intermetallic TbDy₂Pd (Pnma, #62), (010) face
functional: r²SCAN
work function: 2.89 eV

NiAs-type ZrTe (P63/mmc), (10-12) surface
functional: r²SCAN
work function: 3.66 eV

CsCl-type InRh, (110) face
functional: r²SCAN
work function: 4.68 eV

intermetallic Na₆LiBa₂ (P3̄m1, #164), (202̄1) face
functional: r2SCAN+rVV10
work function: 2.72 eV

lithium magnesium platinum antimonide (LiMgPtSb) (F4̄3m, #216), (110) face
functional: r2SCAN+rVV10
work function: 2.61 eV

intermetallic Cu₄Au₅ (I4/mmm, #139), (301) face
functional: r²SCAN
work function: 5.02 eV

tantalum molybdenum silicide (TaMo₄Si₃) (I4/mcm, #140), (110) face
functional: r²SCAN
work function: 4.78 eV

Hf5Ge4 (Pnma), (121) surface
functional: r²SCAN
work function: 4.21 eV

L12 NbZn3 (Pm-3m), (111) surface
functional: GGA-PBEsol
work function: 4.14 eV

Fe5Pt3 (Cmmm), (111) surface
functional: r²SCAN
work function: 4.46 eV

intermetallic MnFe₄ (Fmmm, #69), (117) face
functional: r²SCAN
work function: 4.33 eV

intermetallic CeNiPb (F4̄3m, #216), (100) face, without spin polarization
functional: r²SCAN
work function: 3.70 eV